Computed values

crystal & system & functional & remark & rise of the F (at 6.93 fs) [Å] & rise of the F (at 15.22 fs) [Å] & rise of the F (at 23.66 fs) [Å] & rise of the F (at 35.86 fs) [Å] & rise of the F (at 49.9 fs) [Å] \\
\hline
initially bare cubic TaN(100), then modified (N replaced by 3 F: 2.6 per nm²) & recoil ejection of F from the surface, one trajectory with 6.487 eV imparted along the outward normal to the topmost atom, F, held to the surface by 1 F-Ta bond, 0.77 nm² surface cell at 0 K & r²SCAN molecular dynamics & the fragment may still share charge with the slab where its flight was stopped & 0.53 & 1.06 & 1.51 & 2.04 & 2.57 \\